First-principles data

crystal  case  method  remark  result
the aqueous oxidation of the Ga-P bond of Ga(OH)2(H2O)-PH2 (a cluster model of GaP) by H2O2  2 further explicit waters, etchant at 1 mol/L, multistep oxidation  r2SCAN-D4/SMD//B3LYP-D4  this method missed its lab check; the metal has fewer neighbors than in many solids, so may react far more easily than its film; the metal may hold too few waters; ωB97M-V's barriers on metals are below measured ones  maximum Gibbs energy rise from the reactants or any minimum to a later transition state at 25 °C 57.1 kJ mol⁻¹; log10 of the per-bond transition state theory rate in s⁻¹ at 25 °C in 1 M etchant 2.8
aqueous oxidation of the Si-P bond of SiH2(OH)-PH2 (a cluster model of phosphorus-doped silicon) by ClO⁻  3 further explicit waters, etchant at 1 mol/L, an alternative to the lowest path found, one-step oxidation  ωB97M-V/SMD//B3LYP-D4  this method missed its lab check; only the oxidant's O transfer was searched, and its Cl transfer may be much faster  maximum Gibbs energy rise from the reactants or any minimum to a later transition state at 25 °C 49.9 kJ mol⁻¹
Sc-O bond breaking by HCl(aq) in Sc₂O₃ modeled as a Sc(OH)F(H₂O)-OSc(OH)₂(H₂O) cluster  3 further explicit waters, etchant at 1 mol/L, its parts already together, a path on which the metal first binds the new group  LC-ωPBE-D3(BJ)/SMD//B3LYP-D4  this method missed its lab check; the metal has fewer neighbors than in many solids, so may react far more easily than its film; the metal may hold too few waters; ωB97M-V's barriers on metals are below measured ones; forms with a further bridge, which can be much lower, were left out  maximum Gibbs energy rise from the reactants or any minimum to a later transition state at 25 °C 50.9 kJ mol⁻¹; log10 of the per-bond transition state theory rate in s⁻¹ at 25 °C with 1 M preformed etchant complex 3.9
oxidative attack of Br₂ on the Ga–Sb bond of the Ga(OH)₂(H₂O)–SbH₂ cluster model of GaSb in water  3 further explicit waters, etchant at 1 mol/L, an alternative to the lowest path found, one-step oxidation  PBE0-D3(BJ)/SMD//B3LYP-D4  this method missed its lab check; the metal has fewer neighbors than in many solids, so may react far more easily than its film; the metal may hold too few waters; ωB97M-V's barriers on metals are below measured ones  maximum Gibbs energy rise from the reactants or any minimum to a later transition state at 25 °C 1.5 kJ mol⁻¹
the aqueous cleavage of the Si-N bond of Si(NH2)3-NH2 (a cluster model of silicon nitride) by HF2⁻  4 further explicit waters, etchant at 1 mol/L, associative path  ωB97M-V/SMD//B3LYP-D4  this method missed its lab check; ωB97M-V's Si-N barriers are far below those from measured etch rates  maximum Gibbs energy rise from the reactants or any minimum to a later transition state at 25 °C 31.5 kJ mol⁻¹; log10 of the per-bond transition state theory rate in s⁻¹ at 25 °C in 1 M etchant 7.3; log10 of the dilute-limit bimolecular TST rate constant per bond in M⁻¹ s⁻¹ at 25 °C 7.3
aqueous cleavage of the Si-O bond of Si(OH)2-O in the ring Si(OH)2O(SiH2O)4 (a cluster model of SiO2) by HF with H3PO4  3 further explicit waters, etchant at 1 mol/L, its parts already together, associative path  PBE0-D3(BJ)/SMD//B3LYP-D4  this method missed its lab check  maximum Gibbs energy rise from the reactants or any minimum to a later transition state at 25 °C 46.4 kJ mol⁻¹; log10 of the per-bond transition state theory rate in s⁻¹ at 25 °C with 1 M preformed etchant complex 4.7
aqueous Ge–N bond cleavage by H2O in GeF₃-NHGe(OH)₃ (oxidized Ge nitride surface cluster)  3 further explicit waters, in pure water, an alternative to the lowest path found, associative path  ωB97M-V/C-PCM//B3LYP-D4  this method missed its lab check; rough, as a constrained structure stands in for a saddle  maximum Gibbs energy rise from the reactants or any minimum to a later transition state at 25 °C 35.3 kJ mol⁻¹
OH⁻-induced splitting of SiF₃-OSi(OH)₃ (SiO₂ model cluster) at its Si–O bond under aqueous conditions  1 further explicit water, etchant at 1 mol/L, a second alternative to the lowest path found, associative path  LC-ωPBE-D3(BJ)/SMD//B3LYP-D4  this method missed its lab check; with so few waters the barrier may be far off  maximum Gibbs energy rise from the reactants or any minimum to a later transition state at 25 °C 96.2 kJ mol⁻¹
breaking of the Si-N bond of the SiN_x model cluster Si(NHSiH₃)(NH₂)₂-NH₂ by the H₃PO₄/H₃O⁺ pair in water  3 further explicit waters, etchant at 1 mol/L, its parts already together, a second alternative to the lowest path found, associative path  ωB97M-V/SMD//B3LYP-D4  this method missed its lab check; ωB97M-V's Si-N barriers are far below those from measured etch rates  maximum Gibbs energy rise from the reactants or any minimum to a later transition state at 25 °C 43.1 kJ mol⁻¹
aqueous reaction SnF₃-OSi(OH)₃ + HF (Sn–O cleavage, Sn silicate cluster model)  3 further explicit waters, etchant at 1 mol/L, a path on which the metal first binds the new group  LC-ωPBE-D3(BJ)/SMD//B3LYP-D4  this method missed its lab check; the metal has fewer neighbors than in many solids, so may react far more easily than its film; the metal may hold too few waters; ωB97M-V's barriers on metals are below measured ones; forms with a further bridge, which can be much lower, were left out  maximum Gibbs energy rise from the reactants or any minimum to a later transition state at 25 °C 59.1 kJ mol⁻¹; log10 of the per-bond transition state theory rate in s⁻¹ at 25 °C in 1 M etchant 2.4
the aqueous cleavage of the Si-O bond of Si(SiH3)3-OH (a cluster model of silicon) by OH⁻  3 further explicit waters, etchant at 1 mol/L, associative path  DLPNO-CCSD(T)/CBS//B3LYP-D4 plus ωB97M-V/SMD solvation  this method missed its lab check  maximum Gibbs energy rise from the reactants or any minimum to a later transition state at 25 °C 63.4 kJ mol⁻¹; log10 of the per-bond transition state theory rate in s⁻¹ at 25 °C in 1 M etchant 1.7
the aqueous oxidation of the Ge-H bond of GeH3-H by peracetic acid with HF  3 further explicit waters, etchant at 1 mol/L, its parts already together, one-step oxidation  LC-ωPBE-D3(BJ)/SMD//B3LYP-D4  this method missed its lab check; B3LYP-D4 and ωB97M-V disagree, so the saddle may be misplaced; ωB97M-V's barriers for Ge and SiGe are far above those from measured etch rates  maximum Gibbs energy rise from the reactants or any minimum to a later transition state at 25 °C 156.0 kJ mol⁻¹; log10 of the per-bond transition state theory rate in s⁻¹ at 25 °C with 1 M preformed etchant complex -14.5
the aqueous cleavage of the Si-F bond of Si(OH)3-F by OH⁻  1 further explicit water, etchant at 1 mol/L, associative path  r2SCAN-D4/SMD//B3LYP-D4  this method missed its lab check; with so few waters the barrier may be far off  maximum Gibbs energy rise from the reactants or any minimum to a later transition state at 25 °C 43.8 kJ mol⁻¹; log10 of the per-bond transition state theory rate in s⁻¹ at 25 °C in 1 M etchant 5.1
cleavage of the SiH(OH)-Si back bond (the Si-Si bond) by aqueous HF and H₃O⁺ on an edge of a ten-atom Si cluster capped with H, representing a Si(100) face  3 further explicit waters, etchant at 1 mol/L, its parts already together, associative path  LC-ωPBE-D3(BJ)/SMD//B3LYP-D4  this method missed its lab check  maximum Gibbs energy rise from the reactants or any minimum to a later transition state at 25 °C 120.5 kJ mol⁻¹; log10 of the per-bond transition state theory rate in s⁻¹ at 25 °C with 1 M preformed etchant complex -8.3
breaking of the Sc-O bond in a cluster model of Sc₂O₃, ScF₂(H₂O)-OSc(OH)₂(H₂O), by aqueous H₂O₂ along a pathway that preserves the latter's O-O bond  3 further explicit waters, etchant at 1 mol/L, a path on which the metal first binds the new group  ωB97M-V/C-PCM//B3LYP-D4  this method missed its lab check; the metal has fewer neighbors than in many solids, so may react far more easily than its film; the metal may hold too few waters; ωB97M-V's barriers on metals are below measured ones; forms with a further bridge, which can be much lower, were left out  maximum Gibbs energy rise from the reactants or any minimum to a later transition state at 25 °C 55.3 kJ mol⁻¹; log10 of the per-bond transition state theory rate in s⁻¹ at 25 °C in 1 M etchant 3.1
H₃O⁺-promoted acid hydrolysis of the Si–N bond at the Si(NH₂)₂-NH unit of the silicon nitride model ring Si(NH₂)₂NH(SiH₂NH)₃ in water  3 further explicit waters, etchant at 1 mol/L, associative path  LC-ωPBE-D3(BJ)/SMD//B3LYP-D4  this method missed its lab check; probably overstates the barrier, as another protonated group would leave first; ωB97M-V's Si-N barriers are far below those from measured etch rates  Δ‡G at 25 °C (greatest increase from the reactants or any preceding local minimum, counting those off the path) 67.7 kJ mol⁻¹; log10 of the per-bond transition state theory rate in s⁻¹ at 25 °C in 1 M etchant 0.9